Computed values

RPBE ΔSCF on r²SCAN+rVV10 geometries gives a Cl atom (in AlCl2; bonded to Al, and to 3 Co of the surface) of the adsorbed product of the step AlCl3 → AlCl2* + Cl* on pristine Co(0001) (coverage 1.19 × 10¹⁴ cm⁻²) (remark: not checked against measurements; the product may have lower forms) a core-level Cl 2p3/2 binding-energy shift (relative to Cl bonded to Al in gaseous AlCl3, after adding the adsorbate-free surface's work function) of -2.55 eV.
r²SCAN ΔSCF on r²SCAN+rVV10 geometries predicts that a Cl atom (in Cl2Si; bonded to Si; accepting an H bond from O; Cl-Si 2.23 Å) of the adsorbed product of the step O-H* + O-SiCl3* → (O)2SiCl2* + HCl (earlier: SiCl4 binds at O-H and loses Cl as HCl) on hydroxylated α-Al₂O₃(0001) surface with 15.3 bridging OH groups per nm² (coverage 0.73 × 10¹⁴ cm⁻²) (remark: not checked against measurements; the product may have lower forms) has a core-level Cl 2p3/2 binding-energy shift (relative to Cl bonded to Si in gaseous SiCl4) of -4.08 eV, an initial-state part of the Cl 2p3/2 shift (relative to Cl bonded to Si in gaseous SiCl4) of -2.98 eV and a final-state (screening) part of the Cl 2p3/2 shift (relative to Cl bonded to Si in gaseous SiCl4) of -1.10 eV.
PBEsol ΔSCF on r²SCAN+rVV10 geometries gives a Cl atom (bonded to 2 Ga of the surface) of reacted SiH2Cl2 (split into SiH2 (on O) and 2 × Cl (on Ga)) on adsorbate-free β-Ga₂O₃(010) (coverage 0.73 × 10¹⁴ cm⁻²) (remark: not checked against measurements; the surface is metastable, as it has a lower form; other products may be lower) a core-level Cl 2p3/2 binding-energy shift (relative to Cl bonded to Si in gaseous SiH2Cl2) of -0.93 eV.
HSE06 ΔSCF on r²SCAN+rVV10 geometries predicts that a Cl atom (bonded to Si of the surface) of reacted GeCl4 (split into Cl3Ge (on Si) and Cl (on Si)) on Si(100)-(2×1) with one OH and one H coadsorbed on each dimer in a non-alternating arrangement along the row (coverage 0.85 × 10¹⁴ cm⁻²) (remark: not checked against measurements; the surface is metastable, as it has a lower form; includes a rearrangement of the slab; other products may be lower) has a core-level Cl 2p3/2 binding-energy shift (relative to Cl bonded to Ge in gaseous GeCl4) of -2.83 eV.
r²SCAN ΔSCF on r²SCAN+rVV10 geometries gives a Cl atom (in Cl3Ti; bonded to Ti; accepting an H bond from O; one of 3 alike) of the adsorbed product of the step O-H* + TiCl4 → O-TiCl3* + HCl on Si₀.₅Ge₀.₅(100) with all dimers as OH–Si–Ge–H, alternating in orientation along the row (coverage 0.82 × 10¹⁴ cm⁻²) (remark: not checked against measurements; one random arrangement of the alloy; the product may have lower forms; less sure, as electrons probably drifted into a level that the hole pulls down) a core-level Cl 2p3/2 binding-energy shift (relative to Cl bonded to Ti in gaseous TiCl4) of -2.17 eV and a final-state (screening) part of the Cl 2p3/2 shift (relative to Cl bonded to Ti in gaseous TiCl4) of -1.52 eV.
RPBE ΔSCF on r²SCAN+rVV10 geometries predicts that a Cl atom (bonded to Ti of the surface; one of 2 alike) of intact adsorbed SOCl2 on clean TiN(100) surface (coverage 0.86 × 10¹⁴ cm⁻²) (remark: not checked against measurements; partly dissociated, with a bond stretched by over 18%; at best metastable, as a reacted form is lower) has a core-level Cl 2p3/2 binding-energy shift (relative to Cl bonded to S in gaseous SOCl2, after adding the adsorbate-free surface's work function) of -5.45 eV.
r²SCAN ΔSCF on r²SCAN+rVV10 geometries predicts that a Cl atom (bonded to W) of intact adsorbed WCl5 on pristine Ir(111) (coverage 0.98 × 10¹⁴ cm⁻²) (remark: not checked against measurements; a charge-transfer final state, so the main line may lie higher) has a core-level Cl 2p3/2 binding-energy shift (relative to Cl bonded to H in gaseous HCl, after adding the adsorbate-free surface's work function) of -4.27 eV and a final-state (screening) part of the Cl 2p3/2 shift (relative to Cl bonded to H in gaseous HCl, after adding the adsorbate-free surface's work function) of -3.84 eV.
PBEsol ΔSCF on r²SCAN+rVV10 geometries predicts that a Cl atom (in Cl5Si2; bonded to Si; one of 4 alike) of reacted Si2Cl6 (split into Cl5Si2 (on Al) and Cl (on Al)) on bare Al(111) (coverage 0.91 per nm²) (remark: not checked against measurements; other products may be lower; a charge-transfer final state, so the main line may lie higher) has a core-level Cl 2p3/2 binding-energy shift (relative to Cl bonded to Si in gaseous Si2Cl6, after adding the adsorbate-free surface's work function) of -2.45 eV.
PBEsol ΔSCF on r²SCAN+rVV10 geometries gives a Cl atom (bonded to Si of the surface) of reacted WCl5 (split into Cl4W (on Ni and Si) and Cl (on Si)) on pristine NiSi(010) in the Pnma setting with b as the smallest lattice parameter (coverage 0.89 × 10¹⁴ cm⁻²) (remark: not checked against measurements; the thin slab distorts; the surface is metastable, as it has a lower form; other products may be lower) a core-level Cl 2p3/2 binding-energy shift (relative to Cl bonded to H in gaseous HCl, after adding the adsorbate-free surface's work function) of -4.07 eV.
RPBE ΔSCF on r²SCAN+rVV10 geometries gives a Cl atom (bonded to Ta, and to 2 Ru of the surface) of intact adsorbed TaCl5 on O(2×2)/Ru(0001) surface with hcp-site O at 1/4 ML coverage (coverage 0.99 × 10¹⁴ cm⁻²) (remark: not checked against measurements) a core-level Cl 2p3/2 binding-energy shift (relative to Cl bonded to Ta in gaseous TaCl5, a mean over 5 such atoms, after adding the adsorbate-free surface's work function) of -1.95 eV.
PBEsol ΔSCF on r²SCAN+rVV10 geometries predicts that a Cl atom (bonded to 3 W of the surface) of reacted SiMe3Cl (split into C3H9Si (on O) and Cl (on W)) on p(2×1)-O/W(110) (0.5 ML, threefold hollow) (coverage 0.88 × 10¹⁴ cm⁻²) (remark: not checked against measurements; other products may be lower) has a core-level Cl 2p3/2 binding-energy shift (relative to Cl bonded to Si in gaseous SiMe3Cl, after adding the adsorbate-free surface's work function) of -0.89 eV.
HSE06 ΔSCF on r²SCAN+rVV10 geometries gives a Cl atom (in Cl4Ta; bonded to Ta; Cl-Ta 2.42 Å) of reacted TaCl5 (split into Cl4Ta (on O and Zn) and Cl (on Zn)) on hydroxyl-covered wurtzite-type ZnO(0001) bearing 5.6 bridge-bonded OH groups per square nanometer (coverage 0.92 × 10¹⁴ cm⁻²) (remark: not checked against measurements; the slab has an unscreened polarization field; other products may be lower) a core-level Cl 2p3/2 binding-energy shift (relative to Cl bonded to Ta in gaseous TaCl5, a mean over 5 such atoms) of -4.79 eV.
r²SCAN ΔSCF on r²SCAN+rVV10 geometries predicts that a Cl atom (bonded to Hf of the surface) of reacted WCl6 (split into Cl5W (on Hf and O) and Cl (on Hf)) on amorphous HfO2 with 6.7 OH per nm² (coverage 0.84 per nm²) (remark: not checked against measurements; one small patch, and a learned potential made the glass; other products may be lower) has a core-level Cl 2p3/2 binding-energy shift (relative to Cl bonded to W in gaseous WCl6) of -3.11 eV, an initial-state part of the Cl 2p3/2 shift (relative to Cl bonded to W in gaseous WCl6) of -2.67 eV and a final-state (screening) part of the Cl 2p3/2 shift (relative to Cl bonded to W in gaseous WCl6) of -0.44 eV.
PBEsol ΔSCF on r²SCAN+rVV10 geometries gives a Cl atom (in BCl2; bonded to B) of reacted BCl3 (split into BCl2 (on C and Si) and Cl (on Si)) on clean hexagonal 4H-SiC(11-20) (coverage 0.93 × 10¹⁴ cm⁻²) (remark: not checked against measurements; other products may be lower; less sure, as electrons probably drifted into a level that the hole pulls down) a core-level Cl 2p3/2 binding-energy shift (relative to Cl bonded to B in gaseous BCl3) of -1.28 eV.
HSE06 ΔSCF on r²SCAN+rVV10 geometries gives a Cl atom (in ClMoO2; bonded to Mo) of the adsorbed product of the step Ge-H* + MoO2Cl2 → Ge-MoO2Cl* + HCl on Ge(111) with a full monolayer of H, one bound to each top Ge atom (coverage 0.80 × 10¹⁴ cm⁻²) (remark: not checked against measurements; the product may have lower forms; less sure, as electrons probably drifted into a level that the hole pulls down) a core-level Cl 2p3/2 binding-energy shift (relative to Cl bonded to Mo in gaseous MoO2Cl2) of -2.52 eV.
PBEsol ΔSCF on r²SCAN+rVV10 geometries predicts that a Cl atom (bonded to Ti, and to Al of the surface; one of 2 alike) of intact adsorbed TiCl4 on AlN(0001), with three F for every four top Al atoms (coverage 1.00 per nm²) (remark: not checked against measurements; the slab has an unscreened polarization field; a bond of the surface opens) has a core-level Cl 2p3/2 binding-energy shift (relative to Cl bonded to Ti in gaseous TiCl4) of -0.53 eV.
PBEsol ΔSCF on r²SCAN+rVV10 geometries gives a Cl atom (in Cl3HSW; bonded to W; accepting 2 H bonds from O; one of 3 alike) of the adsorbed product of the step O-WCl4* + H2S → O-WCl3(SH)* + HCl (earlier: WCl5 binds at O-H and loses Cl as HCl) on silanol-terminated SiO₂ (α-cristobalite, (101) face) with 4.9 single ≡Si–OH sites per nm² (coverage 0.61 × 10¹⁴ cm⁻²) (remark: not checked against measurements; the product may have lower forms) a core-level Cl 2p3/2 binding-energy shift (relative to Cl bonded to H in gaseous HCl) of -2.21 eV.
r²SCAN ΔSCF on r²SCAN+rVV10 geometries predicts that a Cl atom (bonded to 3 Cu of the surface) of the adsorbed product of the step WCl5 → WCl4* + Cl* on pristine Cu(111) (coverage 1.14 × 10¹⁴ cm⁻²) (remark: not checked against measurements; may be in another magnetic state; the product may have lower forms) has a core-level Cl 2p3/2 binding-energy shift (relative to Cl bonded to H in gaseous HCl, after adding the adsorbate-free surface's work function) of -4.60 eV, an initial-state part of the Cl 2p3/2 shift (relative to Cl bonded to H in gaseous HCl, after adding the adsorbate-free surface's work function) of 0.12 eV and a final-state (screening) part of the Cl 2p3/2 shift (relative to Cl bonded to H in gaseous HCl, after adding the adsorbate-free surface's work function) of -4.72 eV.